Simulation summary

r²SCAN run on TiV2MoO6 (R3) (remark: doubtful) finished: volume = 10.4 A^3/atom